Formula	Case	Method	Remark	net growth per cycle of rhodium at a deposition temperature of 200 °C [atoms/nm²]	net growth per cycle of rhodium at a deposition temperature of 300 °C [atoms/nm²]
thermal ALD of Rh on Rh(100) from Rh(MeCp)(chd), then O2	doses: 10 Pa for 2 s then 100 Pa for 10 s, with 5 s purges, chd: 1,3-cyclohexadiene	a mean-field microkinetic model on RPBE//rev-vdW-DF2 (worse than guessing on published processes)	this model missed its lab check; the model has no sink for the precursor's carbon, so any that stays limits growth; saturation is unsure, as dense layers rebuild the surface; no growth of Rh; that may be false, as this functional puts deposition too far uphill	0.031	0.049